First-principles data

compound, case, theory, remark, IR intensity per cell from the dynamic dipole normal to the surface [km/mol]
hydrogen-terminated silicon (110) with one hydrogen atom on every surface atom, "band of the Si-H stretch of SiH bonded to three Si (one mode per cell) at the reacting site before the step Si-H* + HfCl4 → Si-HfCl3* + HCl, A_cell = 1.3 nm²", r2SCAN+rVV10, "not checked against measurements; this method's intensities are noisy on Si and Ge, and weak ones by twofold or more", 9.4